Computed values

1. Li2BaSnTe4 [I-42m]: DD-r²SCANH with spin-orbit coupling calculated band gap 1.45 eV
2. platinum tin selenide (Pt<sub>2</sub>SnSe<sub>3</sub>) [P-3m1]: r²SCAN+rVV10 calculated band gap 0.00 eV
3. Y<sub>15</sub>MnO<sub>16</sub>(O<sub>2</sub>)<sub>8</sub> [Cm]: DFT (r2SCAN) calculated band gap 1.94 eV
4. praseodymium niobium oxide (PrNbO<sub>4</sub>) [C2/c]: hybrid DFT (HSE06) (remark: 4f levels left out) calculated band gap 5.35 eV